DFT results

One Ar atom in bond-switching model of amorphous SiO2 at normal density was studied in r2SCAN on r2SCAN+rVV10 geometries (remark: the same calculation in r2SCAN+rVV10 missed its lab check on average over such films; the glass is a bond-switching model), where its permeation energy barrier ΔE_perm (top of the easiest pathway through the glass, with the free gas as zero), median value for 5 cells equals 1.17 eV and its activation energy for diffusion, from the most stable site to the top of the easiest path through the glass (median of 5 cells) equals 1.14 eV. One CH4 molecule in OSG network (SiCOH) of composition Si30C10O55H30 with a third as many CH3 groups as silicon atoms (at one cell's bottleneck, centred 1.69 Å from the nearest atom of the undisturbed glass, closest contact H to H 1.99 Å) was studied in PBE0-D3(BJ) on r2SCAN+rVV10 geometries (remark: not checked against measurements; the glass is a bond-switching model; a lower path may be missing), where its overall permeation barrier along the optimal minimum-energy path (MEP) through the glass, referenced to the isolated gas species equals 0.57 eV and its ETS − E_min for diffusion (TS: highest point of the easiest path through the glass, min: lowest-energy site) equals 0.92 eV. Within PBE0-D3(BJ) on r2SCAN+rVV10 geometries, one He atom in hydrogenated amorphous silicon carbonitride (SiCN:H) with 39% H (modelled as Si36N22C28H54) (at one cell's bottleneck, in a ring of 13 Si, 10 C and 3 N atoms, centred 1.98 Å from the nearest atom of the undisturbed glass, closest contact He to H 2.04 Å) (remark: not checked against measurements; the glass is a bond-switching model) is found to have an overall permeation barrier along the optimal minimum-energy path (MEP) through the glass, referenced to the isolated gas species of 0.11 eV and an ETS − E_min for diffusion (TS: highest point of the easiest path through the glass, min: lowest-energy site) of 0.16 eV. Within r2SCAN+rVV10, one Ar atom in amorphous phase of Si2N2O (at one cell's bottleneck, in a ring of 5 Si, 4 N and 1 O atoms, centred 1.82 Å from the nearest atom of the undisturbed glass, closest contact Ar to O 2.37 Å) (remark: not checked against measurements; a learned potential made the glass) is found to have an overall permeation barrier along the optimal minimum-energy path (MEP) through the glass, referenced to the isolated gas species of 5.56 eV, an ETS − E_min for diffusion (TS: highest point of the easiest path through the glass, min: lowest-energy site) of 5.46 eV and a ΔZPE (permeation barrier) of 0.04 eV. Within r2SCAN+rVV10, one H2 molecule in amorphous phase of HfSiO4 (at one cell's bottleneck, in a ring of 3 Hf, 2 Si and 5 O atoms, centred 2.06 Å from the nearest atom of the undisturbed glass, closest contact H to O 2.22 Å) (remark: not checked against measurements; a learned potential made the glass; the top is approximate, as no saddle converged) is found to have an overall permeation barrier along the optimal minimum-energy path (MEP) through the glass, referenced to the isolated gas species of 0.55 eV, an ETS − E_min for diffusion (TS: highest point of the easiest path through the glass, min: lowest-energy site) of 0.71 eV and a ΔZPE (permeation barrier) of 0.14 eV. Within PBE0-D3(BJ) on r2SCAN+rVV10 geometries, one NH3 molecule in phosphosilicate glass with one P to eight Si (modelled as Si32P4O74) (at one cell's bottleneck, in a ring of 11 Si, 1 P and 12 O atoms, centred 1.79 Å from the nearest atom of the undisturbed glass, closest contact N to Si 1.94 Å) (remark: not checked against measurements; the glass is a bond-switching model) is found to have an overall permeation barrier along the optimal minimum-energy path (MEP) through the glass, referenced to the isolated gas species of 0.09 eV and an ETS − E_min for diffusion (TS: highest point of the easiest path through the glass, min: lowest-energy site) of 0.77 eV. Within PBE0-D3(BJ) on r2SCAN+rVV10 geometries, one Ne atom in hydrogenated amorphous SiC with 42 atomic percent hydrogen (simulated as Si40C44H60) (remark: not checked against measurements; the glass is a bond-switching model) is found to have a permeation energy barrier ΔE_perm (top of the easiest pathway through the glass, with the free gas as zero), median value for 5 cells of 0.89 eV and an activation energy for diffusion, from the most stable site to the top of the easiest path through the glass (median of 5 cells) of 0.92 eV. One Ar atom in OSG (SiCOH) with a Si-CH2-Si to Si-O-Si ratio of 1:3 (Si32C16O48H32 cell) (at one cell's bottleneck, centred 1.65 Å from the nearest atom of the undisturbed glass, closest contact Ar to H 2.33 Å) was studied in r2SCAN+rVV10 (remark: not checked against measurements; the glass is a bond-switching model), where its overall permeation barrier along the optimal minimum-energy path (MEP) through the glass, referenced to the isolated gas species equals 0.31 eV, its ETS − E_min for diffusion (TS: highest point of the easiest path through the glass, min: lowest-energy site) equals 0.53 eV and its ΔZPE (permeation barrier) equals 0.02 eV. One He atom in SiOCN glass (H atomic fraction 11%, model stoichiometry Si40O40N18C10H14) (at one cell's bottleneck, in a ring of 7 Si, 2 N and 5 O atoms, centred 1.76 Å from the nearest atom of the undisturbed glass, closest contact He to O 2.18 Å) was studied in r2SCAN+rVV10 (remark: not checked against measurements; the glass is a bond-switching model), where its overall permeation barrier along the optimal minimum-energy path (MEP) through the glass, referenced to the isolated gas species equals 0.62 eV, its ETS − E_min for diffusion (TS: highest point of the easiest path through the glass, min: lowest-energy site) equals 0.66 eV and its ΔZPE (permeation barrier) equals 0.06 eV. One CH4 molecule in a-SiN:H with 20 at.% H (Si44N62H26 model) (at one cell's bottleneck, in a ring of 9 Si and 9 N atoms, centred 1.23 Å from the nearest atom of the undisturbed glass, closest contact H to H 1.59 Å) was studied in r2SCAN+rVV10 (remark: not checked against measurements; the glass is a bond-switching model), where its overall permeation barrier along the optimal minimum-energy path (MEP) through the glass, referenced to the isolated gas species equals 3.26 eV, its ETS − E_min for diffusion (TS: highest point of the easiest path through the glass, min: lowest-energy site) equals 2.97 eV and its ΔZPE (permeation barrier) equals 0.18 eV. One Ar atom in amorphous phase of TiO2 was studied in PBE0-D3(BJ) on r2SCAN+rVV10 geometries (remark: not checked against measurements; a learned potential made the glass; in some cells the gas only turns or shifts at the saddle, or the barrier is only a lower bound for its path, or a lower path may be missing, or what the saddle joins is unconfirmed, or the top is approximate, as no saddle converged), where its permeation energy barrier ΔE_perm (top of the easiest pathway through the glass, with the free gas as zero), median value for 5 cells equals 4.08 eV and its activation energy for diffusion, from the most stable site to the top of the easiest path through the glass (median of 5 cells) equals 3.35 eV. Within rev-vdW-DF2 on r2SCAN+rVV10 geometries, one Ar atom in amorphous sp²-BN (at one cell's bottleneck, in a ring of 8 B and 8 N atoms, centred 1.28 Å from the nearest atom of the undisturbed glass, closest contact Ar to B 2.43 Å) (remark: not checked against measurements; the glass is a bond-switching model; bonds of the glass change) is found to have an overall permeation barrier along the optimal minimum-energy path (MEP) through the glass, referenced to the isolated gas species of 3.35 eV and an ETS − E_min for diffusion (TS: highest point of the easiest path through the glass, min: lowest-energy site) of 3.59 eV. Within rev-vdW-DF2 on r2SCAN+rVV10 geometries, one CO2 molecule in amorphous SiCN:H dielectric whose H atomic fraction is 21% (represented by Si46N32C26H28) (at one cell's bottleneck, centred 1.41 Å from the nearest atom of the undisturbed glass, closest contact C to H 1.91 Å) (remark: not checked against measurements; the glass is a bond-switching model; for the intact gas, which may also react with the glass; the gas reacts beyond the saddle) is found to have an overall permeation barrier along the optimal minimum-energy path (MEP) through the glass, referenced to the isolated gas species of 2.38 eV and an ETS − E_min for diffusion (TS: highest point of the easiest path through the glass, min: lowest-energy site) of 1.79 eV. One H2 molecule in amorphous Ta2O5 (at one cell's bottleneck, in a ring of 5 Ta and 5 O atoms, centred 1.83 Å from the nearest atom of the undisturbed glass, closest contact H to O 2.14 Å) was studied in r2SCAN+rVV10 (remark: not checked against measurements; a learned potential made the glass), where its overall permeation barrier along the optimal minimum-energy path (MEP) through the glass, referenced to the isolated gas species equals 0.28 eV, its ETS − E_min for diffusion (TS: highest point of the easiest path through the glass, min: lowest-energy site) equals 0.42 eV and its ΔZPE (permeation barrier) equals 0.14 eV. One Cl2 molecule in low-k organosilicate glass (SiCOH) with a 2:3 CH3:Si ratio (Si27C18O45H54 supercell) (at one cell's bottleneck, centred 1.96 Å from the nearest atom of the undisturbed glass, closest contact Cl to H 2.62 Å) was studied in rev-vdW-DF2 on r2SCAN+rVV10 geometries (remark: not checked against measurements; the glass is a bond-switching model; for the intact gas, which may also react with the glass; a lower path may be missing), where its overall permeation barrier along the optimal minimum-energy path (MEP) through the glass, referenced to the isolated gas species equals 0.24 eV and its ETS − E_min for diffusion (TS: highest point of the easiest path through the glass, min: lowest-energy site) equals 0.66 eV. Within PBE0-D3(BJ) on r2SCAN+rVV10 geometries, one Ar atom in a-SiO_x with x = 1.75 (simulation cell: Si40O70) (at one cell's bottleneck, in a ring of 7 Si and 7 O atoms, centred 1.96 Å from the nearest atom of the undisturbed glass, closest contact Ar to O 2.60 Å) (remark: not checked against measurements; the glass is a bond-switching model) is found to have an overall permeation barrier along the optimal minimum-energy path (MEP) through the glass, referenced to the isolated gas species of 1.28 eV and an ETS − E_min for diffusion (TS: highest point of the easiest path through the glass, min: lowest-energy site) of 1.54 eV.